DFT results

r2SCAN+rVV10 predicts that Rb₅As₂I₂ (Cmce) has a magnitude of the spin contribution to the arsenic magnetic moment in the presence of SOC of 0.16 μ_B and a net spin magnetic moment including spin–orbit interaction of 0.99 μB per formula unit.
DFT-r2SCAN predicts that ZnIrSbO₆ (P4₂nm) has a magnitude of the spin contribution to the iridium magnetic moment in the presence of SOC of 0.72 μ_B.